| formula | system | method | resulting in-plane strain in the transverse direction [%] |
|---|---|---|---|
| Nb2SeTe3 | sheet, -0.8% uniaxial strain along a shortest lattice vector | DFT-PBEsol | 0.153 |
| As$_{4}$Se$_{4}$BrClI$_{2}$ | 2D sheet, uniaxial strain ε$_{xx}$ = +2.25%, x ∥ shortest lattice vector | DFT-PBEsol | -1.364 |
| Bi3SbTe6 | sheet, -2.4% uniaxial strain along a shortest lattice vector | DFT-PBE | 0.586 |
| TaNbSe2S2I4 | sheet, +0.75% uniaxial strain in its plane, at right angles to a shortest lattice vector | DFT-PBEsol | -0.141 |
| VWS₂Se₂ | 2D form, uniaxially strained in-plane by +2%, normal to a shortest lattice vector | DFT-PBEsol | -0.424 |
| HfSn2SSe5 | sheet, -0.5% uniaxial strain along a shortest lattice vector | DFT-PBE | 0.126 |
| W$_{2}$Se$_{3}$Te | 2D sheet, uniaxial ΔL/L$_{0}$ = -1.5% along the in-plane direction orthogonal to a shortest lattice vector | DFT-PBEsol | 0.263 |
| Nb$_{2}$SnMoS$_{8}$ | 2D sheet, uniaxial strain ε$_{xx}$ = +1.6%, x ∥ shortest lattice vector | DFT-PBE | -0.603 |
| In₆TeSSe₄ | 2D form, uniaxially strained in-plane by +3.2%, normal to a shortest lattice vector | DFT-r2SCAN | -0.797 |
| GeSe | 2D sheet, uniaxial strain ε$_{xx}$ = +4.8%, x ∥ shortest lattice vector | DFT-PBEsol | -2.827 |
| W$_{2}$Se$_{3}$S | 2D sheet, uniaxial strain ε$_{xx}$ = +2%, x ∥ shortest lattice vector | DFT-PBE | -0.409 |
| MoO$_{3}$ | 2D sheet, uniaxial ΔL/L$_{0}$ = +0.5% along the in-plane direction orthogonal to a shortest lattice vector | DFT-PBE | -0.067 |
| SnGeBi$_{4}$Te$_{8}$ | 2D sheet, uniaxial ΔL/L$_{0}$ = +2% along the in-plane direction orthogonal to a shortest lattice vector | DFT-PBEsol | -0.484 |
| MnFeBr$_{4}$ | 2D sheet, uniaxial ΔL/L$_{0}$ = +1% along the in-plane direction orthogonal to a shortest lattice vector | DFT-PBEsol | -0.247 |
| TaWS$_{4}$ | 2D sheet, uniaxial ΔL/L$_{0}$ = +2.25% along the in-plane direction orthogonal to a shortest lattice vector | DFT-PBEsol | -0.521 |
| HfTiSe4 | sheet, +1% uniaxial strain along a shortest lattice vector | DFT-PBE | -0.193 |